First-principles data

A free-standing (111) slab, 0.67 nm thick, of niobium metal (Im$\bar{3}$m, no. 229) (7 monolayers) was studied in RPBE on rescaled r2SCAN geometries (remark: this method missed its lab check on elements' work functions), where its electron work function equals 3.44 eV. Slip by 1/3[-12-10] on (10-11) in Zn (P63/mmc) was studied in PBEsol on r2SCAN geometries (remark: not checked against measurements), where its unstable SFE with out-of-plane relaxation only equals 565 mJ/m².